NiSi (space group Pnma), Pt-N pair (Pt on Ni's site and N off-centre on a vacant Ni site), MnP type structure, 96-site supercell, 3.27 Å apart, on lattice sites 2.69 Å apart, sharing 1 host neighbour, N beside 3 Si and 1 Ni by r2SCAN → relaxation volume change ΔV_rel on pairing 0.3 Å^3, maximum displacement d_max of the host atoms 0.39 Å, partial charge on platinum from Bader analysis -1.75 e, d_min(Pt-Si) 2.38 Å, displacement of Pt from the ideal lattice site 0.12 Å, partial charge on nitrogen from Bader analysis -2.19 e
molybdenum (space group Im3̄m, No. 229), complex of an interstitial H atom and a substitutional P_Mo defect, cell with 108 lattice sites, defect–defect distance 4.21 Å, 1 bridging host atom, H 4-fold coordinated to Mo by r2SCAN → relaxation volume change ΔV_rel on pairing -0.2 Å^3, maximum displacement d_max of the host atoms 0.11 Å, partial charge on hydrogen from Bader analysis -0.52 e, d_min(H-Mo) 1.82 Å, partial charge on phosphorus from Bader analysis -1.02 e, d_min(P-Mo) 2.64 Å